Simulation summary

Q: What does GGA-PBEsol give for N hopping between interstitial positions in theta-Al2O3 (path: the lowest for long-range travel along one line, charge -1) (remark: not checked against measurements)?
A: The minimum eigenvalue of ΔP_ij = P_ij(saddle) − ⟨P_ij(ground state)⟩, averaged over orientations, P being the elastic dipole tensor (positive for expansion) is -6.2 eV, the intermediate principal value of the saddle-point elastic dipole tensor relative to the orientation-averaged ground state (positive = expansive) is -2.5 eV and the largest principal value of the saddle-point elastic dipole tensor relative to the orientationally averaged ground-state dipole tensor (positive for lattice expansion) is 4.6 eV.

Task: estimate the HSE result for In hopping between interstitial positions in zinc-blende GaP [#216] (path: the lowest for long-range travel, charge +1) (remark: a rival form or path lies close; not checked against measurements).
Answer: minimum eigenvalue of ΔP_ij = P_ij(saddle) − ⟨P_ij(ground state)⟩, averaged over orientations, P being the elastic dipole tensor (positive for expansion) -4.8 eV, intermediate principal value of the saddle-point elastic dipole tensor relative to the orientation-averaged ground state (positive = expansive) -3.6 eV and largest principal value of the saddle-point elastic dipole tensor relative to the orientationally averaged ground-state dipole tensor (positive for lattice expansion) 7.2 eV

Q: What does GGA-PBEsol give for Zn hopping between interstitial positions in cubic Y2O3 [#206] (path: the lowest for long-range travel, charge +2) (remark: not checked against measurements)?
A: The minimum eigenvalue of ΔP_ij = P_ij(saddle) − ⟨P_ij(ground state)⟩, averaged over orientations, P being the elastic dipole tensor (positive for expansion) is -9.5 eV, the intermediate principal value of the saddle-point elastic dipole tensor relative to the orientation-averaged ground state (positive = expansive) is -0.1 eV and the largest principal value of the saddle-point elastic dipole tensor relative to the orientationally averaged ground-state dipole tensor (positive for lattice expansion) is 1.7 eV.

Task: estimate the DD-r2SCAN result for P hopping between interstitial positions in rhombohedral AlLaO3 (path: the lowest for long-range travel, charge -1) (remark: rough, as the host's stress is far from linear; depends on the cell's size; a rival form or path lies close; not checked against measurements).
Answer: minimum eigenvalue of ΔP_ij = P_ij(saddle) − ⟨P_ij(ground state)⟩, averaged over orientations, P being the elastic dipole tensor (positive for expansion) 0.7 eV, intermediate principal value of the saddle-point elastic dipole tensor relative to the orientation-averaged ground state (positive = expansive) 7.6 eV and largest principal value of the saddle-point elastic dipole tensor relative to the orientationally averaged ground-state dipole tensor (positive for lattice expansion) 16.0 eV

Q: What does r²SCAN give for K hopping between interstitial positions in zinc-blende BAs (path: the lowest for long-range travel, charge +1) (remark: not checked against measurements)?
A: The minimum eigenvalue of ΔP_ij = P_ij(saddle) − ⟨P_ij(ground state)⟩, averaged over orientations, P being the elastic dipole tensor (positive for expansion) is -11.8 eV, the intermediate principal value of the saddle-point elastic dipole tensor relative to the orientation-averaged ground state (positive = expansive) is -6.4 eV and the largest principal value of the saddle-point elastic dipole tensor relative to the orientationally averaged ground-state dipole tensor (positive for lattice expansion) is 20.9 eV.

Q: What does RPBE give for diffusion of C-site B via C vacancies in rock-salt TaC (path: the lowest for long-range travel) (remark: a rival form or path lies close; not checked against measurements)?
A: The minimum eigenvalue of ΔP_ij = P_ij(saddle) − ⟨P_ij(ground state)⟩, averaged over orientations, P being the elastic dipole tensor (positive for expansion) is -1.6 eV, the intermediate principal value of the saddle-point elastic dipole tensor relative to the orientation-averaged ground state (positive = expansive) is 3.8 eV and the largest principal value of the saddle-point elastic dipole tensor relative to the orientationally averaged ground-state dipole tensor (positive for lattice expansion) is 23.0 eV.

Q: What does r²SCAN give for Au hopping between interstitial positions in zircon (ZrSiO4) (path: the lowest for long-range travel along one line, charge +1) (remark: not checked against measurements)?
A: The minimum eigenvalue of ΔP_ij = P_ij(saddle) − ⟨P_ij(ground state)⟩, averaged over orientations, P being the elastic dipole tensor (positive for expansion) is -2.2 eV, the intermediate principal value of the saddle-point elastic dipole tensor relative to the orientation-averaged ground state (positive = expansive) is -1.1 eV and the largest principal value of the saddle-point elastic dipole tensor relative to the orientationally averaged ground-state dipole tensor (positive for lattice expansion) is 2.6 eV.